At the PBEsol level, the (110) facet of Cu<sub>2</sub>PdPt in No. 225 (film thickness 6.3 Å) (remark: doubtful) shows a density of states within about 0.2 eV of the Fermi level of 1.349 states/eV per atom.